ordered Hf0.5Zr0.5O2 (Pc, monoclinic), Ta–Mg complex (Ta_{Hf}–Mg_{Hf}), polar orthorhombic phase, Hf and Zr in alternate (001) planes, charge -2, spin 1/2, about C1 symmetry, nucleus: Mg with 6 O at 2.07 to 2.30 Å, part of the defect, 3.59 Å from the atom with the most spin; r²SCAN on HSE06 geometries (remark: the isotropic part lacks core polarization); A_iso(²⁵Mg) -0.02 MHz; anisotropic ²⁵Mg hyperfine coupling constant b (A∥ = a + 2b) -0.09 MHz
RuAl(110) with 1.0 Cl per nm² on its terrace, etch step *RuCl3 + *Cl → RuCl4(g) (the Ru is an adatom, and takes Cl from the terrace), 1.00 nm² cell; rev-vdW-DF2//r²SCAN+rVV10 (remark: not checked against measurements; a structure isn't fully relaxed; its electronic state is in doubt; r2SCAN+rVV10's magnetism here may be an artefact; the open-shell product is less sure); ΔE_rxn (to separated products) 5.76 eV; product desorption energy, starting from its lowest-energy adsorption mode found 6.17 eV
m-HfO2, Zr–N complex (Zr_{Hf}–N_{O}), charge 0, spin 1/2, on the O site with 3 Hf at a mean 2.08 Å, about C1 symmetry, nucleus: N with 2 Hf at 2.10 to 2.11 Å and 1 Zr at 2.19 Å, part of the defect and with the most spin; r²SCAN on HSE06 geometries (remark: this charge is never the stable one; in a test radical the isotropic part was over 25% off the all-electron value); isotropic part of the nitrogen-14 hyperfine tensor 40.0 MHz; dipolar hyperfine coupling T of ¹⁴N (A∥ = A_iso + 2T) 36.0 MHz
interstitial O near the interface of Al2O3 on 4H-SiC(0001), 0.5 Å into the amorphous Al2O3 from interface 2, the C face, (000-1), of 4H-SiC against Al2O3, bonded to 3 Al at charge 0, bonded to 4 Al at charge -2, Fermi level at the VBM of 4H-SiC, against O2 molecules; HISS (remark: one site in one model; includes a wider rearrangement of the stack; the defect moves or rebonds away from this site; its depth differs with its charge; not checked against measurements); ΔHf (q = -2) 0.66 eV